First-principles data

LAK on r²SCAN geometries gives an O atom (bonded to 1 In, 1 Ga and 2 Zn at 1.84 to 2.18 Å) in InGaZnO4 in a low-density amorphous state at 5.53 g/cm³ (melt-quench model no. 6, without defects) (remark: such values missed their lab check; a learned potential made the glass) a ¹⁷O quadrupolar coupling constant C_Q of -3.02 MHz.